First-principles data

## diamond cubic silicon (Fd-3m), V_Si–Se_Si pair, charge 0, spin 1, about C3v symmetry
r2SCAN on HSE06 geometries results
remark: the ground state is unsure
summed spin population Σρ(Se): 0.02 electrons
summed spin population Σρ(Si): 1.98 electrons